Computed values

crystal, symmetry, method, remark, top optical phonon [cm⁻¹]
Sn2Se5, C2/m, PBEsol, without LO-TO splitting, 219